First-principles data

| compound | symmetry | theory | remark | K/G | longitudinal wave speed cL [km s⁻¹] | sound velocity vT (shear mode) [km s⁻¹] | Debye velocity [km s⁻¹] | θ_Debye [K] | κ_min [W m-1 K-1] |
|---|---|---|---|---|---|---|---|---|---|
| Eu3Ga4Ge6 | No. 12 | DFT (r2SCAN) | metallic, and in good metals electrons carry most of the heat | 1.41 | 4.15 | 2.51 | 2.77 | 295 | 0.65 |